Calculated properties

## Ba₁₀Tb₆O₁₅I₈ [Pmmm, No. 47]
r2SCAN+rVV10 results
theoretical density: 5.51 g/cm^3
energy relative to competing phases: 76 meV/atom

## GdW₃(CN)N₄ [Cm, No. 8]
r2SCAN results
theoretical density: 9.78 g/cm^3
energy relative to competing phases: 338 meV/atom
cohesive energy Ec: 6.44 eV per atom
DOS at the Fermi level: 0.09 per eV per atom

## Ca₂B₆O₁₁ [P4bm, No. 100]
r2SCAN results
theoretical density: 3.23 g/cm^3
energy relative to competing phases: 140 meV/atom
cohesive energy Ec: 6.54 eV per atom

## UMnSiO [P4/nmm, No. 129]
r2SCAN+rVV10 results
theoretical density: 8.84 g/cm^3
energy relative to competing phases: 92 meV/atom
cohesive energy Ec: 5.86 eV per atom
DOS at the Fermi level: 0.70 per eV per atom

## K₂NaMnF₆ [I4/mmm, No. 139]
r2SCAN results
theoretical density: 3.16 g/cm^3
energy relative to competing phases: -30 meV/atom
cohesive energy Ec: 4.16 eV per atom

## Li2EuGeS4 [I-42m]
r2SCAN+rVV10 results
theoretical density: 3.77 g/cm^3
energy relative to competing phases: -32 meV/atom
cohesive energy Ec: 4.18 eV per atom
experimental value: density 3.694 g/cm³ (tetragonal, 173 K, calculated from X-ray cell)

## TaF₃ [P6̄2m, No. 189]
r2SCAN+rVV10 results
theoretical density: 7.13 g/cm^3
energy relative to competing phases: 573 meV/atom
cohesive energy Ec: 5.33 eV per atom

## BaMn₂AsO₆ [Cm, No. 8]
r2SCAN results
theoretical density: 5.49 g/cm^3
energy relative to competing phases: 162 meV/atom
cohesive energy Ec: 4.88 eV per atom